Calculated properties

Compound  Space group  System  Method  Result
Ruddlesden-Popper K$_{3}$Zn$_{2}$F$_{7}$  -  (100) facet, K$_{3}$Zn$_{2}$F$_{7}$ termination above K$_{3}$Zn$_{2}$F$_{7}$  DFT (r2SCAN)  outer atoms move out from slab middle (Zn) -0.04 Å; outer atoms move out from slab middle (K) -0.17 Å
Y$_{3}$VO$_{5}$(OH)$_{3}$  P2$_{1}$/m  (10$\bar{1}$) facet, Y termination above O$_{3}$H$_{2}$  r2SCAN+U  outer atoms move out from slab middle (Y) -0.33 Å
rock-salt VN  Fm$\bar{3}$m  (311) facet, a half-occupied layer of N termination above V  DFT (r2SCAN)  outer atoms move out from slab middle (N) -0.17 Å
Fe$_{7}$Al$_{12}$  P$\bar{1}$  (10$\bar{1}$) facet, Al termination above Al, FeAl$_{2}$, Al, Fe$_{5}$Al$_{2}$, Al, FeAl$_{2}$, Al, Al, Al and FeAl$_{3}$  DFT (r2SCAN)  outer atoms move out from slab middle (Al) -0.24 Å
In2Ti5N3  R-3m  (01-12) surface, ending in In over Ti, Ti, N and TiN  DFT (r2SCAN)  outer atoms move out from slab middle (In) 0.09 Å
Sr$_{2}$YIrO$_{6}$  P2$_{1}$/c  (10$\bar{1}$) facet, O termination above O and O  DFT (r2SCAN)  outer atoms move out from slab middle (O) -0.37 Å
Zn2P2Se6  R-3  (0001) surface, ending in 3 Se over P  r2SCAN+rVV10  outer atoms move out from slab middle (Se) 0.01 Å
hexagonal YGaO$_{3}$  P6$_{3}$cm  (10$\bar{1}$0) facet, O termination above YGaO, O and YGaO$_{3}$  DFT (r2SCAN)  outer atoms move out from slab middle (O) -0.01 Å
La3MgAlS7  P63  (10-10) surface, ending in half a plane of Mg over S  DFT (r2SCAN)  outer atoms move out from slab middle (Mg) -0.38 Å
Zr$_{4}$N  Cmce  (010) facet, Zr termination above Zr and N  DFT (r2SCAN)  outer atoms move out from slab middle (Zr) -0.09 Å
Tl$_{2}$CS$_{3}$  C2/c  (110) facet, Tl termination above S  r2SCAN+rVV10  outer atoms move out from slab middle (Tl) -0.12 Å
rock-salt NbC  -  (100) facet, NbC termination above NbC  DFT (r2SCAN)  outer atoms move out from slab middle (Nb) -0.15 Å; outer atoms move out from slab middle (C) 0.02 Å
TiNbFe$_{4}$  F$\bar{4}$3m  (100) facet, a half-occupied layer of Ti termination above 2 Fe  DFT (r2SCAN)  outer atoms move out from slab middle (Ti) -0.33 Å
inverse trirutile Cr$_{2}$WO$_{6}$  -  (110) facet, O (out of 3 O) termination above 2 O (out of 3 O) and Cr$_{4}$W$_{2}$O$_{6}$  r2SCAN+U  outer atoms move out from slab middle (O) 0.03 Å
ScRhGa$_{2}$  Cmcm  (001) facet, Ga termination above ScRh  DFT (r2SCAN)  outer atoms move out from slab middle (Ga) 0.01 Å
Cu2Al3  P-3m1  (11-20) surface, ending in Cu2Al3 over Cu2Al3  DFT (r2SCAN)  outer atoms move out from slab middle (Cu) 0.02 Å
AgAuS4  P2/c  (010) surface, ending in Ag over 2 S  DFT (r2SCAN)  outer atoms move out from slab middle (Ag) -0.71 Å
Nb2V3Cr  R-3m  (01-12) surface, ending in half a plane of V over Nb  DFT (r2SCAN)  outer atoms move out from slab middle (V) -0.12 Å
AgInS2  Pna21  (010) surface, ending in AgInS2 over AgInS2  DFT (r2SCAN)  outer atoms move out from slab middle (Ag) -0.55 Å; outer atoms move out from slab middle (In) -0.61 Å
Ba4Ga4SnSe12  P-421c  (100) surface, ending in Se over Ga and BaSe  r2SCAN+rVV10  outer atoms move out from slab middle (Se) 0.00 Å
Dy$_{2}$Ni$_{2}$Al  Immm  (011) facet, Dy termination above Ni  DFT (r2SCAN)  outer atoms move out from slab middle (Dy) 0.05 Å
ThCr2Ge2  I4/mmm  (101) surface, ending in half a plane of Th over Cr  DFT (r2SCAN)  outer atoms move out from slab middle (Th) -0.34 Å
pyrite-type SiAs2  Pa-3  (110) surface, ending in As over Si2As2  DFT (r2SCAN)  outer atoms move out from slab middle (As) 0.08 Å
AgAsSe  P2$_{1}$  (10$\bar{1}$) facet, Ag termination above AsSe  DFT (r2SCAN)  outer atoms move out from slab middle (Ag) -1.28 Å